Q: What does DFT-PBEsol give for Cu<sub>3</sub>Au<sub>3</sub>Ti<sub>2</sub>ZrHf<sub>3</sub> [Cmm2, No. 35] (+1.2% [001] uniaxial strain)?
A: The volume is 17 Å³/atom.

Q: What does DFT-r2SCAN give for Li<sub>2</sub>KSbS<sub>4</sub> [I-42m, No. 121]?
A: The volume is 24 Å³/atom.